{"compound": "wurtzite InAs", "method": "DFT-PBEsol", "unit-cell parameter a [angstrom]": 4.298, "c lattice constant [angstrom]": 7.062, "density [g/cm^3]": 5.576, "average nearest-neighbor distance ⟨d_NN⟩ [angstrom]": 2.636, "measured": "a = 4.274 Å (wurtzite); InAs (F-43m): density 5.5 g/cm³ (solid at its melting point)"}
{"compound": "EuRe2AlC", "space_group": "Cmcm", "method": "PBE+U", "unit-cell parameter a [angstrom]": 4.196, "b [angstrom]": 10.59, "c lattice constant [angstrom]": 7.630}